MgInAl [Imma, orthorhombic]
functional: HISS
volume: 22.2 Å³ per atom

SrCaTi2O6 [R3]
functional: MACE-MPA-0 (machine-learned potential)
volume: 13.0 Å³ per atom